## ZnGe4P2 in I41/amd
r2SCAN+rVV10 results
bulk modulus B: 80 GPa

## LiPbZrVO6 in R3
r²SCAN results
E_form: -2.5 eV atom⁻¹

## BaPtH3 in C2/c
r2SCAN+rVV10 results
bulk modulus B: 45 GPa

## Sc2MgB6 in Cmmm
r²SCAN results
r2SCAN resistivity of a square wire of width 8 nm at 300 K, including any spin-orbit correction: 18.4 μΩ-cm
electron transport relaxation time τtr at 300 K (Drude model, r2SCAN, incl. any SOC correction): 25.6 fs
ρph(77 K) from Ziman's formula (r2SCAN, with any SOC correction): 0.25 μΩ-cm
bare plasma frequency from the r2SCAN functional, after any correction for spin-orbit effects: 4.47 eV
phonon-limited (1/ρ)(dρ/dT) at T = 300 K: 0.569 % per K
resistivity along the most resistive direction divided by that along the least resistive (r²SCAN, any spin-orbit correction included): 2.57

## antifluorite Ir2P
GGA-PBEsol results
electrical resistivity of a square nanowire 8 nm wide at 300 K (with SOC): 16.9 μΩ-cm

## Mg6Zn3Ga in P63mc
r²SCAN results
magnetic moment per atom: 0.0 Bohr magnetons per atom

## YO in R-3m
r²SCAN results
bulk modulus B: 113 GPa

## Na2BaO in I4/mmm, (114) surface
r²SCAN results
specific surface energy: 0.3 J m⁻²

## AgCuSiTe3 in Cc, temperature: 300
r²SCAN results
LTC in the direction of easiest heat flow at 300 K from the phonon Boltzmann equation at the r2SCAN level: 1.79 W/(m K)
directionally averaged lattice thermal conductivity κl at 300 K for a monoisotopic composition (Peierls–Boltzmann equation, r2SCAN): 1.71 W/(m K)
four-phonon scattering fraction for heat-carrying modes at 300 K from the Boltzmann transport equation with r2SCAN: 18.6 %
r2SCAN BTE mean free path Λ50 at 50% thermal conductivity accumulation at 300 K: 112.6 nm
r2SCAN-BTE κl ∥ a at 300 K: 1.77 W/(m K)
lattice thermal cond. κ_latt ∥ b (T = 300 K, r2SCAN, Boltzmann eq.): 1.68 W/(m K)

## CrAlB in Cmcm
r²SCAN results
magnetic moment per atom: 0.0 Bohr magnetons per atom

## In2HfO5(100) surface in Pnma
r²SCAN results
specific surface energy: 1.1 J m⁻²

## Ag2ScIrO4 in P-31m
HSE results
theoretical band-gap energy: 2.0 eV

## SiTe2 in P21/c, temperature: 900, bands: hse06, carriers: electrons, doping: 19
AMSET without the carriers' screening of phonons (r2SCAN's bands fitted to HSE06's, with spin-orbit coupling) results
S (AMSET, ne = 10¹⁹ cm⁻³, T = 900 K): -432 μV/K
AMSET power factor at 900 K and optimal electron doping: 12.4 μW/(cm K²)
AMSET power factor at 900 K and optimal electron doping along the most favourable axis: 21.5 μW/(cm K²)
best-to-worst-axis S²σ ratio at 900 K from AMSET, at the electron concentration that maximizes the best-axis S²σ: 3.8
maximum figure of merit zT under electron doping at 900 K using an assumed lattice thermal conductivity: 0.81

## Ni2ZnIn in Fm-3m
GGA-PBEsol results
E_form: -0.2 eV atom⁻¹

## AlSn2Ge2 in I-4
r2SCAN+rVV10 results
mass density: 4.91 g/cm3
decomposition energy ΔEd (compound minus competing phases): 122 meV/atom
E_coh: 3.64 eV atom⁻¹
N(EF): 0.42 per eV per atom

## PbBi2Se4 in R-3m, spin polarization neglected
r2SCAN+rVV10 results
shear modulus: 22.3 GPa
Young modulus: 55.7 GPa

## Mg2InO2(BO3) in P2/m
GGA-PBEsol results
bulk modulus B: 136 GPa

## TcRuB4 in Pmmn
r²SCAN results
cell volume per atom: 9 Å^3/atom

## ordered In0.4Al0.6As in Cmc21
r2SCANh results
E_form: -0.6 eV atom⁻¹

## WSe2 in R3m
HSE06+D3 results
theoretical band-gap energy: 1.3 eV
observed: WSe2 (P63/mmc): band gap 1.21 eV (indirect, bulk)

## TiTaIrPtGe2 in Pmc21
r²SCAN results
r2SCAN BTE mean free path Λ50 at 50% thermal conductivity accumulation at 300 K: 65.3 nm
four-phonon scattering fraction for heat-carrying modes at 300 K from the Boltzmann transport equation with r2SCAN: 3.6 %

## Y3Bi2Te in Immm
the Boltzmann equation for a metal (r2SCAN, scaled by Ziman's formula, with PBEsol's spin-orbit correction) results
ρph(77 K) from Ziman's formula (r2SCAN, with any SOC correction): 4.78 μΩ-cm

## Sc4AlN4 in I4/mmm, spin-orbit: if heavy
phonons alone in r2SCAN, at 300 K results
r2SCAN electron-phonon resistivity at 300 K, SOC-corrected where applicable: 34.02 μΩ-cm
electron mean free path λ at 300 K (r2SCAN, with any SOC correction): 10.7 nm

## MgZnNbO2F3 in Pmn21, temperature: 300
r²SCAN results
κph ∥ c (300 K, BTE, r2SCAN): 8.04 W/(m K)